Simulation summary

bond scission step Si(CH$_{3}$)$_{3}$(OC(CF$_{3}$)(CHC(CF$_{3}$)(O)))(ad) → Si(CH$_{3}$)$_{2}$(OC(CF$_{3}$)(CHC(CF$_{3}$)(O)))(ad) + CH$_{3}$(ad) at the (0001) face of Ru; harmonic transition-state theory on rev-vdW-DF2 (remark: this method missed its lab check on barriers); log10 k$_{fwd}$ (s⁻¹) at 200 °C: 3.6; log10 k$_{fwd}$ (s⁻¹) at 300 °C: 5.1; log10 k$_{fwd}$ (s⁻¹) at 400 °C: 6.2; log10(k$_{rev}$/s⁻¹) at 300 °C, per site at unit coverages: -0.1; log10 of the reactive sticking probability at 300 °C: 0.0
the reaction NH3* + F* → NH2* + HF* on Mo(111); harmonic transition-state theory on RPBE//rev-vdW-DF2 (remark: a lower minimum lies just before the saddle); log10(k$_{f}$/s⁻¹) at 200 °C, per site at unit coverages: 0.6; log10(k$_{f}$/s⁻¹) at 300 °C, per site at unit coverages: 2.6; log10(k$_{f}$/s⁻¹) at 400 °C, per site at unit coverages: 3.9
the reaction C6H6* + O* → cyclo[CCHCHCHCHCH]* + OH* on Rh(211); harmonic transition-state theory on RPBE//rev-vdW-DF2; log10(k$_{f}$/s⁻¹) at 200 °C, per site at unit coverages: -3.6; log10(k$_{f}$/s⁻¹) at 300 °C, per site at unit coverages: -0.7; log10(k$_{f}$/s⁻¹) at 400 °C, per site at unit coverages: 1.4; log10(k$_{rev}$/s⁻¹) at 300 °C, per site at unit coverages: 2.8
the reaction CH2CH2CH2C* → CHCH2CH2C* + H* on Ir(211); harmonic transition-state theory on RPBE//rev-vdW-DF2; log10 k$_{fwd}$ (s⁻¹) at 200 °C: 8.8; log10 k$_{fwd}$ (s⁻¹) at 300 °C: 9.6; log10 k$_{fwd}$ (s⁻¹) at 400 °C: 10.1; log10(k$_{rev}$/s⁻¹) at 300 °C, per site at unit coverages: 7.3